According to DFT-PBEsol, zinc metavanadate in C2 ([010]–[001] shear strain: +5.4%) (remark: doubtful) has a longest distance from Zn to its first shell of neighbours of 1.960 Å.

According to PET-OMAD-S (machine-learned potential), V5Mo in P-3m1 ((0001)-plane biaxial strain: +1.2%) has a lowest optical phonon at the zone centre (negative if imaginary) of 151.6 cm⁻¹.

According to DFT-r2SCAN, In3GaAl2P6 in Pmm2 has a bulk modulus of 79 GPa.

According to GLLB-SC, cubic aluminum phosphide ((111)-plane biaxial strain: +1.5%) has a computed smallest direct gap of 4.346 eV. In the lab, unstrained AlP (F-43m) shows a smallest direct gap of 3.56 eV (300 K).

According to PET-MAD-S 1.6 (machine-learned potential), ordered In0.75Al0.25P in R3m (remark: without LO-TO splitting) has a top optical phonon of 436 cm-1.

At the optPBE-vdW level, MgMnNi4Au2N2 in I4/mmm (remark: not the ground state) shows a density of states within about 0.4 eV of the Fermi level of 0.634 states/eV per atom, a spin polarisation near the Fermi level of -9.44 %, a shear modulus (Hill average) of 60.91 GPa, a Young's modulus (Hill average) of 162.7 GPa, a highest zone-centre vibration of the computed cell of 592.6 cm⁻¹ and a largest spin moment on one atom of 3.185 μB.

According to optB88-vdW, MgMo2Si2 in P4/mbm has a volume of 14.9 Å³/atom.

According to SCAN, ZnSnP2 in P-4m2 (-0.8% biaxial strain in the (001) plane) has an energy relative to the unstrained cell of 1.036 meV/atom and a mean in-plane stress, positive in tension of -0.873 GPa.